First-principles data

Crystal, Space group, Functional, Result
tetragonal PtNb (0 0 1) surface, P4/nmm, r2SCAN meta-GGA, work function 4.42 eV
monoclinic Zn₂BPN₄, Pc, r2SCAN meta-GGA, density 5.27 g/cm³; energy above competing phases 89 meV/atom; cohesive energy 4.62 eV/atom